Computed values

ordered Sn$_{0.5}$Si$_{0.5}$O$_{2}$ (space group P2, no. 3), Sb atom occupying a Sn lattice site (site 2 of 2), 1 in every 6 substituted / DFT-LDA / total spin magnetic moment of the cell 0.926 μB / maximum site-projected spin moment 0.426 μB
Bi$_{2}$LuO$_{4}$Cl (space group P4/mmm, no. 123), Ti atom occupying a Bi lattice site, Ti doping level: 12.5% / PW91 / total spin magnetic moment of the cell 0.938 μB / maximum site-projected spin moment 0.783 μB